First-principles data

compound, symmetry, system, functional, remark, energy of substitution [eV]
Y4O, Pm-3m, "Cl substituting for O, 1 in 8", optPBE-vdW, doubtful: it includes the strain energy of another functional's geometry, 2.9
hafnium niobium molybdenum nitride (Hf3NbMo2N6), "R3, rhombohedral", "zirconium substituting for hafnium (Zr_Hf) (site 3 of 3), 1 in 12", PET-MAD-S 1.6 (machine-learned potential), -, 0.1
Cu3AsS4, "Pmn2_1, orthorhombic", "nitrogen substituting for sulfur (N_S) (site 2 of 3), 1 in 16", HSE, -, 2.7
AuCu2Zn, Pmmm, "Ag substituting for Cu, 1 in 16", SG4, doubtful: it includes the strain energy of another functional's geometry, 0.2
magnesium boride (MgB4), "Pnma, orthorhombic", "cadmium substituting for boron (Cd_B) (4-fold site), 1 in 32", r²SCAN, -, 5.7
beta-Ti4Bi2O11, -, "vanadium substituting for titanium (site 2 of 2), 1 in 8", MS-PBEl, doubtful: it includes the strain energy of another functional's geometry, 2.2
MgCu2SiSe4, Pmn21, "Cd substituting for Si, 1 in 4", GGA-PBEsol, -, 1.1
Ta5Rh, P4/mmm, "Mn substituting for Ta (site 2 of 3), 1 in 20", TM, doubtful: it includes the strain energy of another functional's geometry, 0.6
platinum telluride (PtTe), "R-3m, rhombohedral", "germanium substituting for platinum (Ge_Pt), 1 in 14", mBEEF, doubtful: it includes the strain energy of another functional's geometry, 1.4
Nb2Fe, I4/mcm, "Mn substituting for Fe, 1 in 8", GGA-PBEsol, -, 0.4
Pt2CuAl, P4/mmm, "Ni substituting for Cu, 1 in 8", HSE, -, 0.3
strontium iridium phosphide (SrIr2P2), "P3_2, trigonal", "platinum substituting for iridium (Pt_Ir) (site 2 of 2), 1 in 18", optB88-vdW, doubtful: it includes the strain energy of another functional's geometry, 0.4